Calculated properties

compound; case; functional; remark; isotropic hyperfine parameter a for ¹⁷O [MHz]; A_dip(¹⁷O) (A∥ = A_iso + 2A_dip) [MHz]
baddeleyite-type hafnium oxide; osmium dopant on a hafnium site (Os_Hf), charge +2, spin 1, about C1 symmetry, nucleus: O with 1 Os at 1.88 Å and 2 Hf at 2.22 to 2.26 Å, 1.88 Å from the atom with the most spin; r2SCAN on HSE06 geometries; in a test radical the isotropic part was over 25% off the all-electron value; -11.7; -8.17